First-principles data

Ag<sub>2</sub>GeP<sub>2</sub> in #122
functional: r2SCAN+SOC
remark: The undoped crystal's own electrons and holes change the coefficient by 10 μV/K or more up to 10¹⁹ per cm³ at 300 K, up to 10¹⁹ at 600 K and up to 10²⁰ at 900 K, and the second set's often at heavier doping and lower temperature too. Those values, of which some even have their sign reversed, hang on the overlap, and on giving electrons and holes the same relaxation time. r2SCAN can close a real gap. HSE06 gives these bands a gap of 0.19 eV
n<sub>i</sub> at 300 K: 5.6e+18 cm⁻³
n<sub>i</sub> at 600 K: 1.2e+19 cm⁻³
n<sub>i</sub> at 900 K: 2e+19 cm⁻³